crystal  system  functional  frequency of the lowest Γ-point optical mode (negative values denote imaginary frequencies) [cm-1]
CuPt-ordered Ga2AsSb  using the Al2AsSb cell parameters  LDA  52.02